Relaxed structures from a DFT study of these cases:
- tricarbonyl(trimethylenemethane)ruthenium adsorbed on a full inhibitor layer of butylphosphonic acid (bound by BuPO3H2 → PC4H10O3* + ½ H2; 4.8 per nm²) on bare Pt(111)
- the reaction [C4H10O3P]* + Ru(tmm)(CO)3 → [C4H10O3P]Ru(tmm)(CO)2* + CO (Ru(tmm)(CO)3 = tricarbonyl(trimethylenemethane)ruthenium) at a full inhibitor layer of butylphosphonic acid (bound by BuPO3H2 → PC4H10O3* + ½ H2; 4.8 per nm²) on bare Pt(111)
- the reaction Ru(tmm)(CO)3 → Ru(tmm)(CO)2* + CO* (Ru(tmm)(CO)3 = tricarbonyl(trimethylenemethane)ruthenium) at a full inhibitor layer of butylphosphonic acid (bound by BuPO3H2 → PC4H10O3* + ½ H2; 4.8 per nm²) on bare Pt(111)
- the reaction Ru(tmm)(CO)3 → C7H5O3Ru* + H* (by C-H scission; Ru(tmm)(CO)3 = tricarbonyl(trimethylenemethane)ruthenium) at a full inhibitor layer of butylphosphonic acid (bound by BuPO3H2 → PC4H10O3* + ½ H2; 4.8 per nm²) on bare Pt(111)
- tricarbonyl(trimethylenemethane)ruthenium adsorbed on a full inhibitor layer of butylphosphonic acid (bound by BuPO3H2 → PC4H10O3* + ½ H2; 4.8 per nm²), less one molecule per cell, on bare Pt(111)
- the reaction Ru(tmm)(CO)3 → C7H5O3Ru* + H* (by C-H scission; Ru(tmm)(CO)3 = tricarbonyl(trimethylenemethane)ruthenium) at a full inhibitor layer of butylphosphonic acid (bound by BuPO3H2 → PC4H10O3* + ½ H2; 4.8 per nm²), less one molecule per cell, on bare Pt(111)
- the reaction Ru(tmm)(CO)3 → Ru(tmm)(CO)2* + CO* (Ru(tmm)(CO)3 = tricarbonyl(trimethylenemethane)ruthenium) at a full inhibitor layer of butylphosphonic acid (bound by BuPO3H2 → PC4H10O3* + ½ H2; 4.8 per nm²), less one molecule per cell, on bare Pt(111)
- the reaction [C4H10O3P]* + Ru(tmm)(CO)3 → [C4H10O3P]Ru(tmm)(CO)2* + CO (Ru(tmm)(CO)3 = tricarbonyl(trimethylenemethane)ruthenium) at a full inhibitor layer of butylphosphonic acid (bound by BuPO3H2 → PC4H10O3* + ½ H2; 4.8 per nm²), less one molecule per cell, on bare Pt(111)

They can include metastable forms and reference structures, such as a clean host or a free molecule. Learned potentials proposed many of the starting structures, and made any amorphous part.

A slab (C39H86O27P8Pt100Ru), relaxed in r2SCAN+rVV10 with the first 50 atoms held:
261
Lattice="13.878 0 0 -6.939 12.0187 0 0 0 35" pbc="T T F"
Pt 0 1.602 6
Pt 2.776 1.602 6
Pt 5.551 1.602 6
Pt 8.327 1.602 6
Pt 11.102 1.602 6
Pt -1.388 4.006 6
Pt 1.388 4.006 6
Pt 4.163 4.006 6
Pt 6.939 4.006 6
Pt 9.715 4.006 6
Pt -2.776 6.41 6
Pt 0 6.41 6
Pt 2.776 6.41 6
Pt 5.551 6.41 6
Pt 8.327 6.41 6
Pt -4.163 8.814 6
Pt -1.388 8.814 6
Pt 1.388 8.814 6
Pt 4.163 8.814 6
Pt 6.939 8.814 6
Pt -5.551 11.217 6
Pt -2.776 11.217 6
Pt 0 11.217 6
Pt 2.776 11.217 6
Pt 5.551 11.217 6
Pt 1.388 0.801 8.266
Pt 4.163 0.801 8.266
Pt 6.939 0.801 8.266
Pt 9.715 0.801 8.266
Pt 12.49 0.801 8.266
Pt 0 3.205 8.266
Pt 2.776 3.205 8.266
Pt 5.551 3.205 8.266
Pt 8.327 3.205 8.266
Pt 11.102 3.205 8.266
Pt -1.388 5.609 8.266
Pt 1.388 5.609 8.266
Pt 4.163 5.609 8.266
Pt 6.939 5.609 8.266
Pt 9.715 5.609 8.266
Pt -2.776 8.012 8.266
Pt 0 8.012 8.266
Pt 2.776 8.012 8.266
Pt 5.551 8.012 8.266
Pt 8.327 8.012 8.266
Pt -4.163 10.416 8.266
Pt -1.388 10.416 8.266
Pt 1.388 10.416 8.266
Pt 4.163 10.416 8.266
Pt 6.939 10.416 8.266
Pt 0.016 0.03 10.511
Pt 2.793 0.002 10.529
Pt 8.327 0.022 10.525
Pt 11.109 -0.001 10.482
Pt -1.363 2.409 10.54
Pt 4.167 2.397 10.517
Pt 6.966 2.389 10.535
Pt 9.712 2.406 10.519
Pt -2.755 4.82 10.53
Pt 0.03 4.8 10.544
Pt 5.537 4.786 10.509
Pt 8.333 4.819 10.49
Pt -4.136 7.204 10.535
Pt -1.394 7.199 10.525
Pt 1.383 7.219 10.524
Pt 4.157 7.194 10.483
Pt 6.952 7.227 10.522
Pt -2.773 9.624 10.522
Pt 0.018 9.604 10.534
Pt 2.763 9.608 10.513
Pt 5.574 9.604 10.516
Pt 8.322 9.61 10.517
Pt -1.394 11.998 10.516
Pt 1.373 2.423 10.596
Pt 2.773 4.765 10.576
Pt 11.107 1.61 12.749
Pt 2.789 6.397 12.747
Pt 5.559 6.404 12.746
Pt 4.161 8.798 12.737
Pt -5.55 11.209 12.746
Pt 5.533 11.208 12.74
Pt 2.761 1.618 12.773
Pt 5.573 1.583 12.754
Pt -1.407 4.013 12.796
Pt 6.977 4.012 12.754
Pt 9.728 4.01 12.77
Pt -0.012 6.42 12.775
Pt 8.316 6.406 12.776
Pt -4.169 8.817 12.768
Pt -1.385 8.812 12.768
Pt 0.023 11.219 12.764
Pt 2.791 11.215 12.754
Pt 4.208 3.974 12.93
Pt -0.014 1.564 12.992
Pt 8.34 1.606 13.003
Pt -2.8 6.427 12.993
Pt 1.394 8.812 12.972
Pt 6.926 8.816 12.963
Pt -2.769 11.211 12.95
Pt 1.336 4.052 13.062
C -0.027 1.191 15.024
C 8.692 1.589 15.041
C 4.526 3.778 14.961
C 1.625 8.887 15.026
C 6.945 8.903 15.022
C -2.605 11.2 15.004
H 9.748 1.865 15.124
H 5.381 3.117 15.109
C 1.407 4.39 15.108
C -2.763 6.491 15.056
H -0.025 0.104 15.159
H 2.369 4.883 15.226
H 2.622 9.316 15.176
H 5.349 10.362 15.242
H 0.369 10.632 15.219
H -1.636 11.669 15.207
H 3.056 0.889 15.324
H 3.64 3.257 15.331
H 4.043 5.866 15.324
H 0.179 6.159 15.278
H -1.837 7.023 15.295
H -4.16 8.125 15.302
H 7.808 9.534 15.263
H -2.543 10.147 15.302
H 8.595 0.544 15.354
H 0.948 1.557 15.35
H -1.393 2.822 15.443
H 7.677 3.47 15.44
H -2.657 5.448 15.372
H 1.648 7.849 15.372
H 7.166 7.884 15.354
H 1.474 3.392 15.548
H 5.745 5.482 15.465
H 9.037 6.536 15.636
H 4.878 8.708 15.609
C 4.739 5.093 15.679
C 5.7 9.429 15.707
H -4.643 11.367 15.703
H 11.82 1.227 15.753
C 12.736 1.827 15.831
C 0.372 5.226 15.831
C -3.936 7.147 15.753
H -0.36 9.164 15.843
C 0.592 9.707 15.772
C -3.696 11.917 15.763
C 7.862 2.502 15.926
H -0.589 4.711 15.906
H 6.882 2.054 16.13
H 9.514 3.336 17.015
H 2.035 10.67 17.028
H 1.825 6.159 17.111
C 3.683 0.071 17.217
H 4.566 0.722 17.231
C 8.626 2.732 17.238
C 4.547 4.905 17.178
C 0.905 5.578 17.232
C -3.605 7.341 17.236
C 6.009 9.693 17.182
C 1.12 10.083 17.158
H 6.786 10.464 17.248
C -0.686 1.95 17.287
H 0.243 2.527 17.302
H -2.756 8.032 17.315
H 3.584 4.422 17.366
H -0.155 11.815 17.432
H 8.988 1.767 17.609
H 5.298 4.21 17.563
H 5.471 6.816 17.637
H -0.385 7.295 17.563
H 6.434 8.789 17.629
H 8.663 8.754 17.59
H 4.338 11.028 17.586
H -2.948 11.121 17.623
H -0.441 0.962 17.691
H 2.142 1.539 17.657
H -3.279 6.387 17.662
H 3.708 6.834 17.7
H 1.405 9.18 17.707
H -1.988 3.609 17.767
H 1.181 4.661 17.763
C 4.593 6.23 17.93
H 7.414 4.378 17.989
H 4.029 9.346 18.023
C 4.799 10.125 18.004
C 0.122 10.904 17.976
C 2.607 0.662 18.122
C -0.085 6.375 18.079
C 9.104 7.874 18.068
C 12.186 2.644 18.197
H 8.32 7.116 18.175
H -0.801 10.345 18.168
H 11.271 2.058 18.321
C 7.797 3.409 18.328
H -1.003 5.802 18.254
H -5.129 11.963 18.341
H 6.931 2.798 18.61
O 9.062 0.075 19.399
O 4.251 2.385 19.425
O 9.75 4.832 19.611
O 1.664 7.878 19.614
O -3.452 9.651 19.64
P 0.778 11.427 19.568
P 3.316 1.248 19.665
P 4.705 5.959 19.706
P 0.515 6.897 19.703
P -4.222 8.384 19.71
P 5.283 10.509 19.694
O 6.313 11.582 19.713
P -1.024 2.98 19.845
O 0.452 3.311 19.758
H 4.017 3.815 19.832
P 8.713 3.752 19.842
H 9.202 1.567 19.998
H 11.157 4.362 20.144
O 3.764 4.785 20.057
O 6.136 5.858 20.1
H 10.154 6.291 20.115
H -3.166 11.108 20.122
H 3.283 11.318 20.123
O 6.76 0.463 20.195
H 0.755 4.729 20.229
O -3.31 7.202 20.235
H 3.11 7.445 20.16
H 1.181 9.339 20.187
O 4.114 0.031 20.285
H 5.8 0.245 20.301
O 9.49 2.48 20.286
O 5.907 9.187 20.307
H 12.893 0.879 20.43
H 1.515 2.241 20.379
O -1.76 4.225 20.417
O 4.069 7.234 20.402
H -1.573 7.327 20.383
O -0.657 7.681 20.373
O 0.94 5.679 20.541
H 5.244 8.47 20.48
H 7.595 8.767 20.49
O 0.817 10.21 20.525
O 3.997 10.735 20.534
O 2.157 1.527 20.667
H 7.017 4.809 20.697
O 8.455 8.346 20.704
O 12.569 1.778 20.775
O 7.693 4.085 20.955
H 6.157 2.484 22.481
H 4.583 1.531 22.586
C 5.119 2.45 22.788
C 4.38 3.671 22.861
H 6.168 4.894 23.031
H 2.491 2.661 23.199
C 5.124 4.808 23.307
C 3.063 3.557 23.404
H 4.597 5.737 23.488
H 2.495 4.46 23.589
Ru 4.748 3.234 24.861
C 6.548 3.094 25.494
C 4.114 1.596 25.62
O 7.637 3.02 25.833
O 3.721 0.605 26.033
C 4.106 4.391 26.242
O 3.712 5.108 27.041

A slab (C39H86O27P8Pt100Ru), relaxed in r2SCAN+rVV10 with the first 50 atoms held:
261
Lattice="13.878 0 0 -6.939 12.0187 0 0 0 35" pbc="T T F"
Pt 0 1.602 6
Pt 2.776 1.602 6
Pt 5.551 1.602 6
Pt 8.327 1.602 6
Pt 11.102 1.602 6
Pt -1.388 4.006 6
Pt 1.388 4.006 6
Pt 4.163 4.006 6
Pt 6.939 4.006 6
Pt 9.715 4.006 6
Pt -2.776 6.41 6
Pt 0 6.41 6
Pt 2.776 6.41 6
Pt 5.551 6.41 6
Pt 8.327 6.41 6
Pt -4.163 8.814 6
Pt -1.388 8.814 6
Pt 1.388 8.814 6
Pt 4.163 8.814 6
Pt 6.939 8.814 6
Pt -5.551 11.217 6
Pt -2.776 11.217 6
Pt 0 11.217 6
Pt 2.776 11.217 6
Pt 5.551 11.217 6
Pt 1.388 0.801 8.266
Pt 4.163 0.801 8.266
Pt 6.939 0.801 8.266
Pt 9.715 0.801 8.266
Pt 12.49 0.801 8.266
Pt 0 3.205 8.266
Pt 2.776 3.205 8.266
Pt 5.551 3.205 8.266
Pt 8.327 3.205 8.266
Pt 11.102 3.205 8.266
Pt -1.388 5.609 8.266
Pt 1.388 5.609 8.266
Pt 4.163 5.609 8.266
Pt 6.939 5.609 8.266
Pt 9.715 5.609 8.266
Pt -2.776 8.012 8.266
Pt 0 8.012 8.266
Pt 2.776 8.012 8.266
Pt 5.551 8.012 8.266
Pt 8.327 8.012 8.266
Pt -4.163 10.416 8.266
Pt -1.388 10.416 8.266
Pt 1.388 10.416 8.266
Pt 4.163 10.416 8.266
Pt 6.939 10.416 8.266
Pt 0.018 0.028 10.51
Pt 2.795 0 10.529
Pt 8.329 0.021 10.525
Pt -1.361 2.408 10.54
Pt 4.169 2.396 10.517
Pt 6.968 2.388 10.536
Pt 9.714 2.405 10.519
Pt -2.753 4.818 10.53
Pt 0.032 4.798 10.544
Pt 5.539 4.785 10.508
Pt 8.335 4.818 10.49
Pt -4.134 7.203 10.535
Pt -1.392 7.197 10.525
Pt 1.385 7.218 10.524
Pt 4.159 7.193 10.484
Pt 6.954 7.226 10.522
Pt -2.771 9.623 10.521
Pt 0.02 9.603 10.534
Pt 2.765 9.607 10.513
Pt 5.575 9.603 10.515
Pt 8.324 9.608 10.516
Pt -1.392 11.997 10.515
Pt 4.171 12.017 10.482
Pt 1.376 2.422 10.596
Pt 2.775 4.763 10.576
Pt 11.112 1.608 12.749
Pt 2.792 6.394 12.748
Pt 5.562 6.402 12.745
Pt 4.165 8.796 12.737
Pt -5.546 11.205 12.745
Pt 5.537 11.205 12.739
Pt 2.765 1.616 12.772
Pt 5.576 1.581 12.753
Pt -1.403 4.011 12.796
Pt 6.981 4.01 12.753
Pt 9.732 4.007 12.77
Pt -0.008 6.417 12.774
Pt 8.32 6.404 12.776
Pt -4.165 8.814 12.767
Pt -1.381 8.809 12.768
Pt 0.027 11.217 12.764
Pt 2.795 11.213 12.753
Pt 4.211 3.972 12.931
Pt -2.765 11.208 12.95
Pt -0.01 1.56 12.992
Pt 8.344 1.604 13.005
Pt -2.797 6.424 12.992
Pt 1.398 8.81 12.974
Pt 6.929 8.813 12.963
Pt 1.339 4.049 13.064
C -0.016 1.177 15.022
C 8.704 1.584 15.042
C 4.537 3.777 14.96
C 1.639 8.883 15.026
C 6.956 8.899 15.022
C -2.594 11.188 15.003
H 9.762 1.856 15.12
H 5.4 3.125 15.104
C 1.408 4.377 15.11
C -2.752 6.487 15.055
H -0.03 0.09 15.153
H 2.378 4.851 15.234
H 2.638 9.308 15.172
H 0.393 10.635 15.229
H -1.623 11.653 15.205
H 3.076 0.881 15.338
H 0.966 1.527 15.345
H 3.658 3.247 15.333
H 4.031 5.857 15.338
H 0.207 6.165 15.284
H -1.826 7.021 15.29
H -4.153 8.117 15.308
H 7.815 9.538 15.259
H -2.533 10.134 15.296
H 5.349 10.346 15.253
H 8.606 0.538 15.354
H -2.643 5.445 15.371
H 1.66 7.845 15.373
H 7.187 7.882 15.353
H -1.351 2.83 15.455
H 1.455 3.375 15.546
H 7.701 3.469 15.453
H 5.74 5.496 15.454
H 9.051 6.526 15.648
H 4.894 8.687 15.622
C 4.742 5.092 15.679
C 5.71 9.415 15.715
H -4.63 11.36 15.709
H 11.833 1.245 15.752
C 12.759 1.827 15.835
C 0.387 5.228 15.835
C -3.923 7.14 15.758
C 0.612 9.707 15.778
C -3.68 11.905 15.769
C 7.883 2.498 15.934
H -0.583 4.728 15.91
H -0.342 9.169 15.851
H 6.901 2.055 16.14
H 9.544 3.317 17.019
H 2.067 10.654 17.033
H 1.85 6.143 17.116
C 3.705 0.047 17.223
H 4.593 0.691 17.237
C 8.654 2.719 17.244
C 4.575 4.895 17.181
C 0.926 5.569 17.237
C -3.581 7.336 17.239
C 6.029 9.679 17.187
C 1.147 10.075 17.164
H 6.803 10.453 17.248
C -0.66 1.931 17.291
H 0.278 2.491 17.312
H -2.734 8.03 17.311
H 3.62 4.399 17.381
H -0.111 11.818 17.446
H 9.012 1.75 17.61
H 5.34 4.208 17.55
H 5.487 6.812 17.639
H -0.354 7.291 17.581
H 8.688 8.746 17.61
H 6.463 8.777 17.63
H 4.357 11.007 17.609
H -2.931 11.093 17.623
H -0.433 0.936 17.689
H 2.17 1.517 17.672
H -3.247 6.383 17.662
H 3.725 6.814 17.722
H 1.426 9.168 17.71
H -1.94 3.606 17.777
H 1.197 4.647 17.762
C 4.618 6.217 17.938
H 7.451 4.367 18.003
H 4.058 9.323 18.046
C 4.825 10.105 18.021
C 0.158 10.903 17.986
C 2.636 0.641 18.135
C -0.055 6.368 18.092
C 9.133 7.865 18.081
C 12.222 2.636 18.204
H 8.351 7.105 18.193
H -0.771 10.352 18.176
H 11.299 2.062 18.328
C 7.833 3.396 18.339
H -0.975 5.799 18.269
H -5.099 11.943 18.362
H 6.966 2.788 18.624
O 9.105 0.059 19.414
O 4.293 2.364 19.424
O 9.793 4.815 19.617
O 1.704 7.863 19.623
O -3.405 9.633 19.648
P 0.819 11.413 19.58
P 3.357 1.228 19.672
P 4.75 5.941 19.713
P 0.557 6.88 19.714
P -4.18 8.369 19.72
P 5.322 10.488 19.707
O 6.353 11.56 19.72
O 0.493 3.289 19.763
P 8.755 3.736 19.849
H 4.069 3.794 19.84
P -0.984 2.961 19.852
H 9.244 1.55 20.005
O 3.819 4.763 20.072
O 6.185 5.848 20.094
H 10.195 6.272 20.115
H -3.121 11.088 20.127
H 3.327 11.3 20.144
O 6.804 0.448 20.214
H 11.202 4.345 20.157
H 0.801 4.707 20.23
O -3.267 7.184 20.236
H 3.155 7.424 20.175
H 1.221 9.32 20.19
O 4.158 0.012 20.29
H 5.843 0.231 20.315
O 9.531 2.463 20.292
O 5.949 9.166 20.317
H 12.934 0.858 20.432
H 1.56 2.222 20.39
O -1.716 4.206 20.43
O 4.113 7.212 20.417
H -1.53 7.306 20.399
O -0.611 7.654 20.402
O 0.995 5.656 20.538
H 5.287 8.448 20.492
H 7.64 8.75 20.506
O 0.855 10.19 20.529
O 4.042 10.718 20.554
O 2.205 1.513 20.68
H 7.066 4.795 20.708
O 8.503 8.336 20.721
O 12.608 1.756 20.777
O 7.739 4.071 20.966
H 6.206 2.394 22.544
H 4.583 1.521 22.595
C 5.158 2.413 22.816
C 4.48 3.671 22.865
H 2.531 2.76 23.139
H 6.322 4.798 23.096
C 5.267 4.767 23.338
C 3.142 3.624 23.366
H 2.615 4.556 23.531
H 4.783 5.722 23.504
Ru 4.757 3.214 24.876
C 4.007 1.615 25.61
C 6.523 2.974 25.571
O 7.594 2.837 25.946
O 3.54 0.649 26.006
C 4.135 4.404 26.239
O 3.747 5.14 27.022

A slab (C39H86O27P8Pt100Ru), relaxed in r2SCAN+rVV10 with the first 50 atoms held:
261
Lattice="13.878 0 0 -6.939 12.0187 0 0 0 35" pbc="T T F"
Pt 0 1.602 6
Pt 2.776 1.602 6
Pt 5.551 1.602 6
Pt 8.327 1.602 6
Pt 11.102 1.602 6
Pt -1.388 4.006 6
Pt 1.388 4.006 6
Pt 4.163 4.006 6
Pt 6.939 4.006 6
Pt 9.715 4.006 6
Pt -2.776 6.41 6
Pt 0 6.41 6
Pt 2.776 6.41 6
Pt 5.551 6.41 6
Pt 8.327 6.41 6
Pt -4.163 8.814 6
Pt -1.388 8.814 6
Pt 1.388 8.814 6
Pt 4.163 8.814 6
Pt 6.939 8.814 6
Pt -5.551 11.217 6
Pt -2.776 11.217 6
Pt 0 11.217 6
Pt 2.776 11.217 6
Pt 5.551 11.217 6
Pt 1.388 0.801 8.266
Pt 4.163 0.801 8.266
Pt 6.939 0.801 8.266
Pt 9.715 0.801 8.266
Pt 12.49 0.801 8.266
Pt 0 3.205 8.266
Pt 2.776 3.205 8.266
Pt 5.551 3.205 8.266
Pt 8.327 3.205 8.266
Pt 11.102 3.205 8.266
Pt -1.388 5.609 8.266
Pt 1.388 5.609 8.266
Pt 4.163 5.609 8.266
Pt 6.939 5.609 8.266
Pt 9.715 5.609 8.266
Pt -2.776 8.012 8.266
Pt 0 8.012 8.266
Pt 2.776 8.012 8.266
Pt 5.551 8.012 8.266
Pt 8.327 8.012 8.266
Pt -4.163 10.416 8.266
Pt -1.388 10.416 8.266
Pt 1.388 10.416 8.266
Pt 4.163 10.416 8.266
Pt 6.939 10.416 8.266
Pt 0.017 0.031 10.511
Pt 2.792 0.003 10.532
Pt 8.324 0.016 10.518
Pt 11.108 -0.001 10.479
Pt -1.362 2.411 10.538
Pt 4.164 2.399 10.52
Pt 6.963 2.388 10.533
Pt 9.712 2.406 10.514
Pt -2.755 4.822 10.531
Pt 0.032 4.798 10.546
Pt 5.534 4.784 10.514
Pt 8.331 4.817 10.49
Pt -4.138 7.205 10.537
Pt -1.396 7.198 10.526
Pt 1.384 7.214 10.525
Pt 4.158 7.191 10.484
Pt 6.95 7.224 10.522
Pt -2.776 9.627 10.525
Pt 0.015 9.599 10.532
Pt 2.762 9.603 10.51
Pt 5.573 9.604 10.513
Pt 8.321 9.61 10.518
Pt -1.398 11.997 10.517
Pt 1.373 2.425 10.601
Pt 2.776 4.762 10.583
Pt 5.57 1.579 12.75
Pt 11.108 1.61 12.741
Pt 4.16 8.794 12.733
Pt -5.553 11.21 12.75
Pt 2.793 11.207 12.746
Pt 5.535 11.21 12.735
Pt 2.758 1.618 12.776
Pt -1.407 4.015 12.796
Pt 6.973 4.01 12.756
Pt 9.727 4.008 12.768
Pt -0.015 6.419 12.774
Pt 2.793 6.395 12.752
Pt 5.556 6.398 12.753
Pt 8.314 6.402 12.775
Pt -4.17 8.818 12.771
Pt -1.391 8.812 12.769
Pt 0.017 11.213 12.76
Pt -0.016 1.57 12.996
Pt 8.341 1.592 12.97
Pt 4.21 3.972 12.962
Pt -2.803 6.426 12.999
Pt 1.392 8.807 12.964
Pt 6.926 8.813 12.954
Pt -2.774 11.215 12.97
Pt 1.343 4.058 13.077
C -0.047 1.223 15.03
C 8.684 1.543 15.002
C 4.508 3.704 14.99
C 1.6 8.878 15.018
C 6.907 8.893 15.011
C -2.624 11.244 15.027
H 9.72 1.884 15.107
H 5.308 2.974 15.115
C 1.434 4.431 15.116
C -2.779 6.494 15.062
H 0.019 0.14 15.179
H 2.37 4.977 15.223
H 2.561 9.379 15.183
H 5.341 10.384 15.205
H 0.244 10.543 15.222
H -1.678 11.76 15.227
H 8.648 0.49 15.302
H 2.978 0.89 15.337
H 3.586 3.238 15.342
H 0.137 6.145 15.298
H -1.871 7.054 15.309
H 7.109 7.871 15.348
H -4.21 8.096 15.299
H 7.766 9.519 15.279
H -2.516 10.2 15.339
H 0.896 1.654 15.371
H -1.501 2.783 15.426
H 7.55 3.35 15.399
H -2.645 5.456 15.384
H 4.225 5.819 15.409
H 1.695 7.842 15.36
H 4.81 8.731 15.488
H 1.558 3.442 15.569
H 5.867 5.254 15.624
H 9.009 6.492 15.594
H 11.782 1.155 15.704
C -3.978 7.118 15.744
C 5.644 9.426 15.656
H -4.679 11.343 15.686
C 12.665 1.797 15.813
C 4.817 4.967 15.771
C 0.354 5.209 15.836
H -0.421 9.019 15.78
C 0.501 9.615 15.755
C -3.751 11.922 15.774
C 7.783 2.391 15.878
H -0.587 4.653 15.872
H 6.828 1.88 16.054
H 9.363 3.299 17.007
H 1.851 10.616 17.08
C 3.574 0.078 17.245
C 8.504 2.647 17.203
H 1.722 6.176 17.199
C -3.702 7.302 17.239
C 5.87 9.632 17.152
C 0.965 9.979 17.166
H 4.44 0.75 17.298
C -0.805 1.929 17.282
H 0.101 2.54 17.328
C 4.511 4.75 17.252
C 0.822 5.55 17.262
H 6.675 10.364 17.293
H 3.459 4.47 17.357
H -2.88 8.019 17.361
H -0.429 11.614 17.406
H -0.572 7.189 17.538
H 8.502 8.654 17.529
H 4.223 11.021 17.463
H 1.995 1.517 17.641
H 8.903 1.699 17.576
H 5.077 3.899 17.638
H 6.219 8.695 17.597
H -0.539 0.949 17.69
H 11.7 3.539 17.728
H -3.364 6.355 17.671
H 4.164 6.831 17.689
H 1.276 9.079 17.705
H -3.05 11.133 17.657
H 1.112 4.636 17.791
H 7.204 4.223 17.938
H 3.832 9.347 17.866
C 4.626 10.101 17.903
H 5.819 6.327 17.994
C 8.954 7.788 18.022
C -0.098 10.733 17.966
C 2.447 0.636 18.109
C 4.775 6.006 18.077
C -0.249 6.284 18.067
H 8.198 6.998 18.076
H 11.116 1.965 18.249
C 12.013 2.582 18.163
H -1.142 5.661 18.19
H -0.984 10.115 18.154
C 7.615 3.266 18.277
H -5.29 11.92 18.261
H 6.771 2.61 18.518
O 1.849 12.003 19.369
P 0.507 11.331 19.549
O 3.972 2.343 19.582
P 5.031 10.445 19.62
P 3.042 1.178 19.715
O 9.427 4.756 19.685
P 0.235 6.84 19.712
O 1.384 7.827 19.656
P -4.491 8.296 19.698
O -3.763 9.588 19.687
O 6.054 11.518 19.709
P -1.264 2.926 19.833
O 0.209 3.282 19.796
P 8.479 3.59 19.82
H 3.624 3.712 19.833
P 4.39 5.832 19.837
H 9.02 1.43 19.947
O 3.341 4.713 19.988
H 2.742 7.389 20.047
H 3.007 11.218 20.033
O 6.472 0.387 20.111
O 9.332 2.35 20.2
H 10.885 4.281 20.153
H 9.876 6.228 20.199
O 5.635 9.096 20.204
H -3.453 11.044 20.173
H 5.524 0.154 20.273
H 0.471 4.693 20.289
O -3.582 7.135 20.276
O 3.723 7.175 20.294
O -0.964 7.653 20.289
H 0.904 9.284 20.253
O -3.106 11.981 20.341
H 12.635 0.817 20.414
H 1.211 2.159 20.375
O -2.023 4.169 20.384
H -1.871 7.275 20.351
H 4.947 8.416 20.41
H 7.297 8.678 20.416
O 3.722 10.624 20.431
O 0.604 5.65 20.614
O 5.662 5.668 20.63
O 8.127 8.191 20.613
O 0.544 10.164 20.568
O 1.826 1.414 20.653
O 12.318 1.721 20.754
H 6.733 4.463 20.809
O 7.408 3.74 20.932
H 4.879 3.314 22.548
H 3.027 4.99 22.537
Ru 5.692 6.023 22.886
C 7.583 6.036 22.968
O 8.725 6.031 23.094
C 5.517 7.887 23.102
C 3.536 5.499 23.347
C 5.314 3.847 23.388
O 5.389 8.996 23.381
H 2.989 6.301 23.828
H 6.146 3.367 23.886
C 4.529 4.803 24.09
C 5.307 5.645 24.968
H 6.142 5.204 25.5
H 4.805 6.455 25.482
C 11.581 3.451 27.629
O 10.584 3.971 27.593
